First-principles data

* Sc₄SeS₂ (R-3m): mBEEF D(E) averaged from about 0.2 eV below to about 0.2 eV above EF 0.550 states/eV per atom
* Cd2LaRh (Cmcm), +3% uniaxial strain along [010], other dimensions held: r2SCAN D(E) averaged from about 0.2 eV below to about 0.2 eV above EF 0.527 states/eV per atom, strain energy per atom 8.013 meV/atom, uniaxial stress σ (positive in tension) 3.892 GPa
* Mn3Co5Pt2 (P3m1): r2SCAN (remark: doubtful) D(E) averaged from about 0.2 eV below to about 0.2 eV above EF 0.704 states/eV per atom, largest local spin magnetic moment μ_spin 3.527 μ_B
* UReB₃ (P6₃/mmc), +2.4% uniaxial strain along [11-20]: rMS-RPBEl D(E) averaged from about 0.2 eV below to about 0.2 eV above EF 0.725 states/eV per atom, strain energy per atom 10.32 meV/atom, uniaxial stress σ (positive in tension) 12.01 GPa
* Sc₂MnCdC (P4/mmm): SOGGA (remark: not the ground state; doubtful) D(E) averaged from about 0.2 eV below to about 0.2 eV above EF 0.694 states/eV per atom
* Sr2Cd3GaSn4 (P-4m2): r2SCAN (remark: doubtful) D(E) averaged from about 0.2 eV below to about 0.2 eV above EF 0.229 states/eV per atom
* Ni2Cu2Al3 (I4mm), -1.2% biaxial strain in the (001) plane: TM D(E) averaged from about 0.2 eV below to about 0.2 eV above EF 0.336 states/eV per atom
* Ta2Ni3 (P4/nmm), +1% biaxial strain in the (001) plane, other dimensions held: r2SCAN D(E) averaged from about 0.2 eV below to about 0.2 eV above EF 0.445 states/eV per atom, strain energy per atom 4.059 meV/atom, avg. in-plane stress (+ = tension) 4.941 GPa
* Zr₃NbAl₂C₂ (P3m1), -1% biaxial strain in the (0001) plane: HSE06 D(E) averaged from about 0.2 eV below to about 0.2 eV above EF 0.217 states/eV per atom
* Ta5Ag (C2/m): r2SCAN D(E) averaged from about 0.2 eV below to about 0.2 eV above EF 0.786 states/eV per atom
* HfAl₃C₃Si (R3m): r2SCAN D(E) averaged from about 0.2 eV below to about 0.2 eV above EF 0.443 states/eV per atom
* Fe₅Pt₄Pd (Pmmm), at 8 GPa: PBEsol D(E) averaged from about 0.2 eV below to about 0.2 eV above EF 0.631 states/eV per atom, spin polarisation near the Fermi level -34.42 %, largest local spin magnetic moment μ_spin 2.825 μ_B
* Ta₄B₃P (R-3m): optPBE-vdW D(E) averaged from about 0.2 eV below to about 0.2 eV above EF 0.238 states/eV per atom
* Ca₂Pt₂Al (Immm): WC D(E) averaged from about 0.2 eV below to about 0.2 eV above EF 0.415 states/eV per atom
* CuTi₂Sb₃ (P-4m2): LDA D(E) averaged from about 0.2 eV below to about 0.2 eV above EF 0.788 states/eV per atom
* Tl2LiMnH6 (P-3m1), at 6 GPa: LDA D(E) averaged from about 0.2 eV below to about 0.2 eV above EF 0.341 states/eV per atom, spin polarisation near the Fermi level -41.78 %, largest local spin magnetic moment μ_spin 1.234 μ_B, magnetocrystalline anisotropy energy E_MCA (positive favors an easy axis) -0.037 meV/atom, magnetocrystalline anisotropy constant K (K > 0 for an easy axis) -0.653 MJ/m³, local orbital moment on the most magnetic species 0.006 μ_B
* TiCrIrZn (F-43m), -2% uniaxial strain along [001]: PBEsol D(E) averaged from about 0.2 eV below to about 0.2 eV above EF 0.269 states/eV per atom, mean Fermi speed 2.205 10⁵ m/s, spin polarisation near the Fermi level -67.74 %, largest local spin magnetic moment μ_spin 2.798 μ_B, magnetocrystalline anisotropy energy E_MCA (positive favors an easy axis) -0.086 meV/atom, magnetocrystalline anisotropy constant K (K > 0 for an easy axis) -1.002 MJ/m³
* La₂HfRh₄Ge₃ (P-4m2), -2% biaxial strain in the (100) plane: r2SCAN D(E) averaged from about 0.2 eV below to about 0.2 eV above EF 0.488 states/eV per atom, strain energy per atom 9.743 meV/atom, avg. in-plane stress (+ = tension) -3.945 GPa
* indium antimonide (P6₃/mmc), at 1 GPa: HSE06 D(E) averaged from about 0.2 eV below to about 0.2 eV above EF 0.396 states/eV per atom
* V₅Ge (Cmmm): SCAN D(E) averaged from about 0.2 eV below to about 0.2 eV above EF 0.854 states/eV per atom
* Ta₄NbMo (Amm2): LDA D(E) averaged from about 0.2 eV below to about 0.2 eV above EF 1.171 states/eV per atom
* BaRu₂SbP (I4mm), on the lattice of BaRu2AsP: PBEsol D(E) averaged from about 0.2 eV below to about 0.2 eV above EF 0.396 states/eV per atom, GH 49.89 GPa, E_Hill 129.7 GPa, single-crystal elastic constant C11 205.7 GPa, single-crystal elastic constant C12 115.2 GPa, single-crystal elastic constant C13 90.59 GPa
* 1T-Nb₂CS₂ (P-3m1), at 0.5 GPa: LDA D(E) averaged from about 0.2 eV below to about 0.2 eV above EF 0.263 states/eV per atom
* Mn₂Mo₂Cr₃Ru (Pmmm), at 9 GPa: BEEF-vdW (remark: doubtful) D(E) averaged from about 0.2 eV below to about 0.2 eV above EF 1.033 states/eV per atom, spin polarisation near the Fermi level 34.53 %, largest local spin magnetic moment μ_spin 2.759 μ_B
* Pt₂B (Pnnm), at 16 GPa: SCAN D(E) averaged from about 0.2 eV below to about 0.2 eV above EF 0.242 states/eV per atom
* WCrPd₄ (P4/mmm): PBEsol+SOC (remark: not the ground state; doubtful) D(E) averaged from about 0.2 eV below to about 0.2 eV above EF 0.959 states/eV per atom
* Zr₂Ti₂Zn (Cmmm): PBEsol D(E) averaged from about 0.2 eV below to about 0.2 eV above EF 1.158 states/eV per atom, GH 35.57 GPa, E_Hill 96.02 GPa, Hill-averaged Poisson ratio 0.350, polycrystalline longitudinal elastic wave velocity vl 4.971 km/s, polycrystalline transverse sound velocity 2.390 km/s
* AuSbSe (C2/m): r2SCAN D(E) averaged from about 0.2 eV below to about 0.2 eV above EF 0.194 states/eV per atom
* WCo₂ (C2/m), at 6 GPa: PBEsol D(E) averaged from about 0.2 eV below to about 0.2 eV above EF 1.075 states/eV per atom
* Mn₄Ni₅ (I4/mmm), -1.5% biaxial strain in the (001) plane: r2SCAN (remark: not the ground state) D(E) averaged from about 0.2 eV below to about 0.2 eV above EF 0.620 states/eV per atom, spin polarisation near the Fermi level -47.42 %, largest local spin magnetic moment μ_spin 3.683 μ_B
* Ta₆FeBi₂ (P-62m): AM05 D(E) averaged from about 0.2 eV below to about 0.2 eV above EF 0.664 states/eV per atom
* PdIn5 (P4/mmm), -0.75% uniaxial strain along [110]: OFR2 D(E) averaged from about 0.2 eV below to about 0.2 eV above EF 0.386 states/eV per atom